Computed values

Q: What does r2SCAN+rVV10 give for amorphous B<sub>0.56</sub>La<sub>0.37</sub>Si<sub>0.07</sub>O<sub>0.934</sub>N<sub>0.4</sub> (remark: a learned potential made the glass)?
A: The electronic dielectric constant is 3.71 and the static dielectric constant is 15.1.

Task: estimate the r2SCAN+rVV10 result for amorphous Si<sub>15</sub>Se<sub>85</sub> (remark: a learned potential made the glass).
Answer: electronic dielectric constant 5.86 and static dielectric constant 7.10

Q: What does r2SCAN with HSE06's shift give for amorphous 50.3SnO<sub>2</sub>-19.8In<sub>2</sub>O<sub>3</sub>-29.9ZnO (mol%) (remark: a learned potential made the glass)?
A: The refractive index at 633 nm is 2.084.

Q: What does r2SCAN+rVV10 give for amorphous 46ZnO-29GeO<sub>2</sub>-25SnO<sub>2</sub> (mol%) (remark: a learned potential made the glass; this method failed its lab check; its conductivities tend to be low)?
A: The Allen-Feldman thermal conductivity at 300 K is 0.751 W/(m K) and the thermal diffusivity at 300 K is 0.297 mm²/s.